| formula | space group | case | method | remark | result |
|---|---|---|---|---|---|
| Ta4N3 | No. 139 | W diffusing interstitially, an ordered alloy | PBEsol on r2SCAN geometries | not checked against measurements | in-plane migration barrier, (001) plane 2.58 eV; Em (3D) 3.06 eV; solution energy at the highest saddle point, relative to bulk W 11.57 eV |
| nickel monovacancy on the mixed aluminum–nickel termination of CsCl-type NiAl(110) | - | ideal cut | RPBE | the same calculation in r2SCAN missed its lab check on pure metals' adatoms | hopping barrier along [001] 1.84 eV; ΔEf + ΔEm for diffusive transport along [001], stoichiometric crystal at 300 °C 2.56 eV; migration energy Em for motion across [001] 1.61 eV; Ea of diffusion ⊥ [001], formation energy included, stoichiometric crystal at 300 °C 2.32 eV |
| β-gallium(III) oxide | No. 12 | Mg diffusing interstitially, path: the lowest for long-range travel along one line, charge +2 | GGA-PBEsol | not checked against measurements | Em 0.48 eV |
| tantalum monocarbide | No. 225 | Ti diffusing by the vacancy mechanism, on Ta's site, paired with a vacancy of Ta | r2SCAN meta-GGA | not checked against measurements; activation energies built on it missed their lab check | Em (3D) 5.37 eV; highest transition-state energy among the impurity hops, referenced to the ground-state impurity–vacancy complex 4.58 eV |